{"formula": "isolated Ru adatom at the B step of Ru(0001) (triangular microfacet) whose edge row has Co in every third site", "xc": "RPBE", "remark": "the same calculation in r2SCAN+rVV10 missed its lab check on metal adatoms; functionals disagree on its spin; the added element's arrangement is assumed", "adsorption energy at the step's foot, from the free atom (negative if bound) [eV]": -5.158}